Simulation summary

r²SCAN run on La₂Mn₂O₅ (Pbam, No. 55), [001], [010] shear strain component = +1.5% finished: ⟨dNN⟩ = 2.081 Å, smallest first-neighbour distance of oxygen = 1.961 Å, longest center-to-vertex distance in the O coordination polyhedron = 2.003 Å
r²SCAN run on Y₃C₂ (R3̄m, No. 166), fixed Y₃O₂ cell finished: ⟨dNN⟩ = 2.361 Å, average C-site bond length (6 nearest neighbors) = 2.425 Å
GGA-PBEsol run on L12 Ni₃Ge, fixed Mn₃Ge cell finished: ⟨dNN⟩ = 2.541 Å, average Ni-site bond length (12 nearest neighbors) = 2.541 Å
r²SCAN run on Ni₅CuGa₄ (P4/mmm, No. 123), -2.4% (001) biaxial strain, out-of-plane dimension fixed finished: ⟨dNN⟩ = 2.430 Å, smallest first-neighbour distance of nickel = 2.402 Å, longest center-to-vertex distance in the Ni coordination polyhedron = 2.877 Å
GGA-PBEsol run on sodium selenoantimonate (I4̄3m, No. 217), fixed Na₃SbS₄ cell finished: ⟨dNN⟩ = 2.660 Å, mean radius of the first coordination shell around the selenium site = 2.494 Å
GGA-PBEsol run on Ce₅Zn₃ (P6₃/mcm, No. 193), fixed La₅Zn₃ cell finished: ⟨dNN⟩ = 3.124 Å, mean radius of the first coordination shell around the cerium site = 3.180 Å
HSE run on InSbS₂ (C2/m, No. 12), fixed InSbSe₂ cell finished: ⟨dNN⟩ = 2.536 Å, average S-site bond length (4 nearest neighbors) = 2.787 Å
r²SCAN run on Hf₃ScP₂ (P4̄m2, No. 115), fixed Hf₃ScAs₂ cell finished: ⟨dNN⟩ = 2.765 Å, average P-site bond length (9 nearest neighbors) = 2.811 Å
HSE run on C40 chromium disilicide (P6₂22, No. 180), uniaxial [112̄0] strain of +2%, laterally clamped finished: ⟨dNN⟩ = 2.441 Å, smallest first-neighbour distance of silicon = 2.435 Å, longest center-to-vertex distance in the Si coordination polyhedron = 2.556 Å
r²SCAN run on In₂Al₄N₃As₃ (P3m1, No. 156), [0001], [11̄00] shear strain component = +3% finished: ⟨dNN⟩ = 2.134 Å, smallest first-neighbour distance of indium = 2.176 Å, longest center-to-vertex distance in the In coordination polyhedron = 2.208 Å
r²SCAN run on indium niobate (C2/c, No. 15), fixed BiNbO₄ cell finished: ⟨dNN⟩ = 1.968 Å, average In-site bond length (8 nearest neighbors) = 2.432 Å
r²SCAN run on Mo₂Co₂Al (Immm, No. 71), fixed Ti₂Co₂Al cell finished: ⟨dNN⟩ = 2.387 Å, average Mo-site bond length (11 nearest neighbors) = 2.690 Å
r²SCAN run on Pb3ZnS4 (P-43m), on the lattice of Pb3ZnSe4 finished: ⟨dNN⟩ = 2.666 Å, mean radius of the first coordination shell around the sulfur site = 2.487 Å
r²SCAN run on HfMnSb (P4/nmm), on the lattice of TiMnSb finished: ⟨dNN⟩ = 2.591 Å, average Hf-site bond length (4 nearest neighbors) = 2.631 Å
r²SCAN run on Ag₅Al₆ (Immm, No. 71), fixed Ir₅Al₆ cell finished: ⟨dNN⟩ = 2.542 Å, mean radius of the first coordination shell around the silver site = 2.734 Å
r²SCAN run on B19 WIr, [001], [100] shear strain component = +2.25% finished: ⟨dNN⟩ = 2.713 Å, smallest first-neighbour distance of tungsten = 2.713 Å, longest center-to-vertex distance in the W coordination polyhedron = 2.828 Å
r²SCAN run on Mg2Ga2O5 (P63/mmc), on the lattice of Mg2In2O5 finished: ⟨dNN⟩ = 2.060 Å, mean radius of the first coordination shell around the gallium site = 2.117 Å
HSE run on BaCu₂SiSe₄ (I222, No. 23), uniaxial [100] strain of +1.6%, laterally clamped finished: ⟨dNN⟩ = 2.439 Å, smallest first-neighbour distance of barium = 3.394 Å, longest center-to-vertex distance in the Ba coordination polyhedron = 3.428 Å
HSE run on Cs₄CdSc₂Cl₁₂ (R3̄m, No. 166), [112̄0], [11̄00] shear strain component = +2.25% finished: ⟨dNN⟩ = 2.740 Å, smallest first-neighbour distance of cesium = 3.544 Å, longest center-to-vertex distance in the Cs coordination polyhedron = 3.986 Å
r²SCAN run on Pb₃ZnTe₄ (R3̄m, No. 166), fixed Pb₃CdTe₄ cell finished: ⟨dNN⟩ = 3.176 Å, average Zn-site bond length (6 nearest neighbors) = 3.024 Å
r²SCAN run on La₂Cu₂O₅ (Pbam, No. 55), +1.6% (100) biaxial strain, out-of-plane dimension fixed finished: ⟨dNN⟩ = 2.041 Å, smallest first-neighbour distance of copper = 1.899 Å, longest center-to-vertex distance in the Cu coordination polyhedron = 1.979 Å
r2SCAN+D3(BJ) run on 1T-platinum diselenide, [11̄00], [112̄0] shear strain component = +2.25% finished: ⟨dNN⟩ = 2.505 Å, smallest first-neighbour distance of selenium = 2.505 Å, longest center-to-vertex distance in the Se coordination polyhedron = 2.523 Å
r²SCAN run on Tl2PdSe2 (Immm), on the lattice of K2PdSe2 finished: ⟨dNN⟩ = 2.835 Å, average Tl-site bond length (17 nearest neighbors) = 3.773 Å
GGA-PBEsol run on plutonium trichloride, sheet finished: ⟨dNN⟩ = 2.752 Å, distance between the outermost atomic planes = 4.074 Å, a = 3.846 Å, b = 8.443 Å, mean radius of the first coordination shell around the chlorine site = 2.857 Å